DFT results

DD-PBE0 on HSE06 geometries predicts that Mg on Hf's site next to S on O's site in monoclinic HfO2 (space group P21/c) (charge -1, spin 1/2, on the O site with 3 Hf at a mean 2.08 Å, about C1 symmetry, nucleus: Hf with 6 O at 2.04 to 2.23 Å and 1 S at 2.75 Å, 2.75 Å from the atom with the most spin) (remark: this charge is never the stable one) has a net spin within the atom's Voronoi cell of 0.050 electrons.
HSE06 gives a complex of Mg at the Si position and P at the Si position (Mg(Si)–P(Si)) in beta-trisilicon tetranitride (space group #176) (charge 0, spin 1/2, about C1 symmetry, nucleus: Si with 4 N at 1.72 to 1.74 Å, 1.74 Å from the atom with the most spin, mean of 2 alike) a net spin within the atom's Voronoi cell of 0.004 electrons, a s-projected spin magnetization within the atom's PAW sphere of -0.003 electrons, a p-orbital spin population in the atom's PAW sphere of -0.007 electrons and a d contribution to the site's PAW-sphere spin magnetisation of 0.007 electrons.
DD-PBE0 on HSE06 geometries gives a complex of Cl at the O position and Nb at the Zr position (Cl(O)–Nb(Zr)) in monoclinic zirconium(IV) oxide (space group #14) (charge -1, spin 1/2, on the O site with 3 Zr at a mean 2.09 Å, about C1 symmetry, nucleus: Nb with 6 O at 2.12 to 2.34 Å and 1 Cl at 2.39 Å, part of the defect and with the most spin) a net spin within the atom's Voronoi cell of 0.830 electrons.
r2SCAN on HSE06 geometries predicts that a complex of P at the Si position and S at the O position (P(Si)–S(O)) in quartz (silicon(IV) oxide) (space group #154) (charge 0, spin 1/2, about C1 symmetry, nucleus: Si with 3 O at 1.61 to 1.62 Å and 1 S at 2.06 Å, 3.32 Å from the atom with the most spin) (remark: this charge is never the stable one) has a net spin within the atom's Voronoi cell of 0.007 electrons.
DD-PBE0 on HSE06 geometries gives a complex of Al at the Zr position and F at the O position (Al(Zr)–F(O)) in ordered Hf0.5Zr0.5O2 (space group #7) (polar orthorhombic phase, Hf and Zr in alternate (001) planes, charge -1, spin 1/2, on the O site with 1 Hf and 2 Zr at a mean 2.11 Å, about C1 symmetry, nucleus: Hf with 7 O at 2.05 to 2.28 Å, 3.29 Å from the atom with the most spin) a net spin within the atom's Voronoi cell of 0.107 electrons.
DD-PBE0 on HSE06 geometries gives a complex of a substitutional S dopant and the O interstitial (S(Ge)–O(i)) in germanium-I (at the measured lattice, charge +1, spin 1/2, about C1 symmetry, nucleus: Ge with 4 Ge at 2.44 to 2.45 Å, 6.11 Å from the atom with the most spin) a net spin within the atom's Voronoi cell of 0.020 electrons.
r2SCAN on HSE06 geometries predicts that a complex of Y at the Al position and Zn at the Al position (Y(Al)–Zn(Al)) in α-aluminum(III) oxide (charge +2, spin 3/2, about C1 symmetry, nucleus: Y with 8 O at 2.07 to 3.02 Å, part of the defect, 3.04 Å from the atom with the most spin) (remark: the ground state is unsure) has a net spin within the atom's Voronoi cell of 0.014 electrons.
r2SCAN on HSE06 geometries predicts that a complex of Cl at the C position and Ti at the Si position (Cl(C)–Ti(Si)) in 4H-carborundum (4H polytype, charge -1, spin 1, on the quasi-cubic site of C and the quasi-cubic site of Si, about Cs symmetry, nucleus: Si with 4 C at 1.81 to 1.91 Å, 3.17 Å from the atom with the most spin, mean of 4 alike) has a net spin within the atom's Voronoi cell of 0.015 electrons.
r2SCAN on HSE06 geometries predicts that interstitial Ti in diamond cubic Si (space group Fd-3m) (charge 0, spin 1, about C3v symmetry, nucleus: Si with 4 Si at 2.36 Å, 5.96 Å from the atom with the most spin, mean of 3 alike) (remark: the ground state is unsure) has a net spin within the atom's Voronoi cell of 0.000 electrons.
r2SCAN on HSE06 geometries gives a substitutional Ni dopant (Ni(C)) in cubic diamond (carbon) (charge 0, spin 1, about C3v symmetry, nucleus: C with 4 C at 1.53 to 1.55 Å, 3.85 Å from the atom with the most spin, mean of 3 alike) a net spin within the atom's Voronoi cell of 0.018 electrons.
PBEsol on HSE06 geometries gives a complex of Zr at the Y position and an Y-site vacancy (Zr(Y)–V(Y)) in bixbyite yttrium sesquioxide (charge -1, spin 1/2, on the Y site with 6 O at a mean 2.28 Å and the Y site with 6 O at a mean 2.28 Å, about C1 symmetry, nucleus: Y with 6 O at 2.23 to 2.32 Å, 2.3 Å from the atom with the most spin) (remark: this charge is never the stable one) a net spin within the atom's Voronoi cell of -0.007 electrons.
r2SCAN on HSE06 geometries predicts that Ta on Si's site in zinc-blende SiGe (space group F-43m) (an ordered alloy, charge 0, spin 1/2, about D2d symmetry, nucleus: Ge with 4 Si at 2.40 Å, 8.21 Å from the atom with the most spin, mean of 8 alike) has a net spin within the atom's Voronoi cell of 0.001 electrons.